First-principles data

crystal; space group; system; functional; remark; result
ordered Mg0.5Zn0.5O; Pmc21, no. 26; Bi substitutional on Zn, ordered alloy; HSE06; "spin-orbit coupling matters here, and is left out; the host's gap may be too narrow"; "transition level above valence band (+3/+2) 0.35 eV; transition level below conduction band (+3/+2) 3.52 eV; transition level above valence band (+2/+1) 0.75 eV; transition level below conduction band (+2/+1) 3.11 eV"
4H-SiC; P63mc; Ti on Si's site next to interstitial F, in its lowest form at each charge; DD-r2SCAN; "its two charges lie on unlike sites or axes; not checked against measurements"; "transition level above valence band (+1/-1) 1.32 eV; pressure coefficient of the transition level's height above the valence band (+1/-1) -3 meV/GPa; pressure coefficient of the transition level's depth below the conduction band (+1/-1) 6 meV/GPa"
cubic BAs; -; Si substitutional on As paired with the B vacancy, lowest-energy configuration for each charge state; r2SCAN; not checked against measurements; "transition level above valence band (-1/-2) 0.79 eV; pressure coefficient of the transition level's height above the valence band (-1/-2) -6 meV/GPa; pressure coefficient of the transition level's depth below the conduction band (-1/-2) -1 meV/GPa"
an adatom of Pd on free-standing monolayer 1T-ZrSe2; -; -; HSE06; "the defect holds the carrier little better than the perfect sheet does; the carrier is lower when delocalised; such values missed their lab check"; "transition level above valence band (+2/0) -0.33 eV; transition level below conduction band (+2/0) 1.54 eV; transition level relative to the vacuum level (+2/0) -6.51 eV"
Aurivillius-phase SrBi2Ta2O9; Cmc21; Gd on Sr's site; HSE06 + a hydrogenic model with r2SCAN's band mass; "the host's gap is unsure; this method missed its lab check; 4f levels left out"; "transition level above valence band (+1/0) 3.76 eV; transition level below conduction band (+1/0) 0.00 eV"
cubic diamond (C); -; substitutional S impurity paired with H at an interstitial site, lowest-energy configuration for each charge state; HSE06; -; "transition level above valence band (0/-1) 5.28 eV; pressure coefficient of the transition level's height above the valence band (0/-1) 6 meV/GPa; pressure coefficient of the transition level's depth below the conduction band (0/-1) 0 meV/GPa"
alpha-Al2O3; R-3c, no. 167; Ca substitutional on Al paired with a N substitutional on O, lowest-energy configuration for each charge state; DD-r2SCAN; "its two charges lie on unlike sites or axes; not checked against measurements"; "transition level above valence band (0/-1) 3.09 eV; pressure coefficient of the transition level's height above the valence band (0/-1) 4 meV/GPa; pressure coefficient of the transition level's depth below the conduction band (0/-1) 46 meV/GPa"
tetragonal TiSrO3; -; Cd substitutional on Ti, total spin moment of 1 μB in the +1 charge state and 0 μB in the 0 charge state, with a metastable structure in the 0 charge state; r2SCAN; "one charge would lose its carrier to a band; depends on the cell's size; the host itself traps this carrier about as well; may include a distortion of the host itself; this method missed its lab check"; "transition level above valence band (+1/0) -0.01 eV; transition level below conduction band (+1/0) 2.31 eV"
alpha-quartz GeO2; -; Mg substitutional on Ge, spin magnetic moments of 1 and 0 μB in charge states -1 and -2, respectively; DD-r2SCAN; -; "transition level above valence band (-1/-2) 4.21 eV; transition level below conduction band (-1/-2) 3.61 eV"
wurtzite ZnO; -; Te substitutional on O, spin magnetic moments of 1 and 0 μB in charge states +1 and 0, respectively; HISS; this method missed its lab check; "transition level above valence band (+1/0) 1.29 eV; transition level below conduction band (+1/0) 2.17 eV"
wurtzite GaN; -; Ca substitutional on Ga paired with a Cd substitutional on Ga, lowest-energy configuration for each charge state; HSE06; "the spin is unsure; not checked against measurements"; "transition level above valence band (0/-1) 0.43 eV; pressure coefficient of the transition level's height above the valence band (0/-1) -2 meV/GPa; pressure coefficient of the transition level's depth below the conduction band (0/-1) 40 meV/GPa"
zircon-type HfSiO4; -; Br substitutional on O; DD-RSH-CAM; this method missed its lab check; "transition level above valence band (+1/-1) 6.17 eV; transition level below conduction band (+1/-1) 2.73 eV"